First-principles data

* MgY2O4 (Imma), neutral Mg vacancy, 28-atom cell: PBEsol+SOC cell spin magnetic moment 2 Bohr magnetons, highest spin magnetic moment among all atomic sites 0.379 Bohr magnetons, largest orbital moment magnitude on any atom 0.001 Bohr magnetons
* Na₃MoCl₆ (P-31c, #163), V_{Na}[0] (site 1 of 2), 40-atom cell: r2SCAN+rVV10 cell spin magnetic moment 11 Bohr magnetons, highest spin magnetic moment among all atomic sites 2.284 Bohr magnetons